Calculated properties

Calculations on a freestanding sheet of ZnPS3 with DFT (PBEsol) yield a computed widest gap near the Fermi level of 2.921 eV and a computed gap between filled and empty levels of 2.921 eV.